Calculated properties

crystal & space group & case & method & remark & result \\
\hline
Ag7Al & Fm-3m & - & PBEsol & doubtful & density of electronic states g(E) within roughly 0.4 eV on either side of the Fermi level 0.251 states/eV per atom \\
Co4Cu7Al & Cm & neutral Co vacancy (next to 1 Al, 2 Co and 9 Cu), 36-atom cell & r2SCAN & - & density of electronic states g(E) within roughly 0.4 eV on either side of the Fermi level 0.592 states/eV per atom; degree of spin polarisation around E$_{F}$ -48.32 %; total spin moment per cell 17.28 Bohr magnetons; max. atomic spin moment m$_{s}$ 1.747 Bohr magnetons \\
Cu4Ni & I4/m & - & r²SCAN+rVV10 & - & density of electronic states g(E) within roughly 0.4 eV on either side of the Fermi level 0.467 states/eV per atom \\
intermetallic Sr$_{4}$Pt$_{3}$Ga & Pmm2, #25 & neutral Sr monovacancy (next to 2 Ga and 5 Pt), 32-site supercell & r2SCAN & - & density of electronic states g(E) within roughly 0.4 eV on either side of the Fermi level 0.413 states/eV per atom \\